Computed values

Formula & Symmetry & Method & Relative energy vs. the P6322 polymorph [meV per atom] \\
\hline
SiO$_{2}$ & No. 141 & LAK & 272.9 \\